Computed values

Q: What does GGA-PBEsol give for CuSc2Mg2 [I4/mmm] (-1% uniaxial strain along [100])?
A: The lowest Γ-point phonon frequency excluding acoustic modes (imaginary reported as negative) is 123.9 cm^-1.

Q: What does MACE-MPA-0 (machine-learned potential) give for Sn2AuNi2 [P3m1] (at 12 GPa)?
A: The lowest Γ-point phonon frequency excluding acoustic modes (imaginary reported as negative) is 91.60 cm^-1.

Q: What does r2SCAN meta-GGA give for Al2AgNaS4 [I-4] (+1% biaxial strain in the (001) plane)?
A: The lowest Γ-point phonon frequency excluding acoustic modes (imaginary reported as negative) is 60.35 cm^-1.

Task: estimate the GGA-PBEsol result for Ta3N5 [Cmcm] (+1.5% biaxial strain in the (010) plane).
Answer: lowest Γ-point phonon frequency excluding acoustic modes (imaginary reported as negative) 83.29 cm^-1, lattice thermal conductivity (κ_xx + κ_yy + κ_zz)/3 at 300 K 10.54 W m⁻¹ K⁻¹ and κ_l,avg (300 K, no isotope scattering) 10.55 W m⁻¹ K⁻¹